DFT results

Crystal, Case, Method, Remark, Transition level above valence band of 4H-SiC (+3/+2) [eV]
O on C's site with added H near the interface of nitrided SiO2 on the polar faces of 4H-SiC, "6.8 Å into the 4H-SiC from interface 1, the Si face, (0001), of 4H-SiC against nitrided SiO2", HSE06, one site in one model; a metastable level; the passivant doesn't stay bonded at the defect; this method missed its lab check, 1.58